NbSn2S3Se3 [P3m1], Te substituting for Se (site 1 of 3), 1 in 12 by r2SCAN+D3(BJ) -> DOS within ~0.4 eV of EF 0.239 states/eV per atom